First-principles data

With r2SCAN+rVV10, we obtain for 1L MoSi$_2$N$_4$ on a Zn(10$\bar{1}$0) electrode a change in E$_{vac}$ after adding the 2D layer of -0.331 eV.
Calculations on 1L α-In$_2$Se$_3$ (tetrahedral In down) on a Cd(10$\bar{1}$0) electrode with r2SCAN+rVV10 yield a change in E$_{vac}$ after adding the 2D layer of 1.35 eV.